First-principles data

| Crystal | Symmetry | System | Method | Result |
|---|---|---|---|---|
| Hf2CoN2 | Fmmm | - | DFT-r2SCAN | V/N 11.6 Å³ per atom |
| Mg4CuPt23Ga4 | I4/mmm | - | DFT-HSE06 | D(E) averaged from about 0.4 eV below to about 0.4 eV above EF 0.513 states/eV per atom |
| body-centered tetragonal In | - | - | DFT-r2SCAN | D(E) averaged from about 0.4 eV below to about 0.4 eV above EF 0.397 states/eV per atom |
| Ba2CaAu3Sn4 | P-4m2 | - | SG4 | D(E) averaged from about 0.4 eV below to about 0.4 eV above EF 0.514 states/eV per atom |
| AgGaSe2 | P-4m2 | Ga-site Zn (ZnGa), 1 in 8 | DFT-r2SCAN | substitution energy E_sub 0.34 eV |
| TiAuAl2 | P4/mmm | - | HISS | D(E) averaged from about 0.4 eV below to about 0.4 eV above EF 0.342 states/eV per atom; VRH shear modulus G 76.44 GPa; Young's modulus (Voigt–Reuss–Hill average) 194.4 GPa; elastic stiffness c11 236.4 GPa; elastic stiffness c12 109.9 GPa; elastic stiffness c13 91.21 GPa |
| NbMo7 | P4/mmm | Mo-site Ti (TiMo) (site 1 of 4), 1 in 28 | DFT-PBEsol | D(E) averaged from about 0.4 eV below to about 0.4 eV above EF 0.525 states/eV per atom |
| LaAlGe2 | Cmcm | (001) face, 7.1 Å film | DFT-PBEsol | theoretical Eg 0.00 eV |